Simulation summary

Compound  Space group  System  Theory  EA [eV]
YSc2In2N5  Immm  (010) surface, 4.7 Å film  DFT (PBE)  2.99